Computed values

Q: What does r2SCAN+rVV10 give for a (100)-oriented intermetallic Mg8Pd2Sn3 surface in Cmmm (film thickness 13.0 Å)?
A: The WF is 4.0 eV.

Q: What does r²SCAN give for the (110) surface of FeZn2 in Cmcm (10.2 Å film)?
A: The surface energy γ is 1.5 J/m2.

Task: estimate the DFT-LDA result for a (110)-oriented zeta-Fe2N-type CV2 surface (film thickness 3.5 Å) (remark: doubtful: it includes the strain energy of another functional's geometry).
Answer: surface energy γ 3.2 J/m2

Q: What does r²SCAN give for the (010) surface of MnPt6Zn5 in Cmmm (18.1 Å film) (remark: not the ground state)?
A: The magnetization M is 0.4 Bohr magnetons per atom.

Q: What does HSE give for the (001) surface of LaAgZn2 in Pnma (5.1 Å film)?
A: The DOS within ~0.2 eV of EF is 0.723 states/eV per atom.

Task: estimate the TASK result for intermetallic AgCu4In in F-43m.
Answer: DOS within ~0.4 eV of EF 0.310 states/eV per atom

Task: estimate the rVV10 result for MoTlOI4 in C2 (remark: not the ground state).
Answer: B0 19 GPa

Q: What does HSE give for Y substituting for Mg in chalcopyrite MgSiP2 in I-42d (1 in 10) (remark: doubtful: it includes the strain energy of another functional's geometry)?
A: The substitution energy is 0.4 eV.